First-principles data

Vacancy-mediated migration of Rh in ScAl3 (Pm-3m) (Al-site substitutional–vacancy pair, vacancy also on the Al site) was studied in PBEsol on r2SCAN geometries (remark: the same calculation in r2SCAN missed its lab check), where its E_a for diffusion at constant c_v equals 1.78 eV.

Vacancy-mediated migration of Na in WSi2 (I4/mmm) (Si-site substitutional–vacancy pair, vacancy also on the Si site) was studied in r2SCAN meta-GGA (remark: this method missed its lab check; may not be converged with the cell's size), where its E_a for diffusion at constant c_v equals 1.15 eV.